DFT results

| Formula | Space group | Functional | Electron effective mass [electron masses] |
|---|---|---|---|
| orthorhombic gallium antimonate | Pnc2, orthorhombic | PBEsol | 0.21 |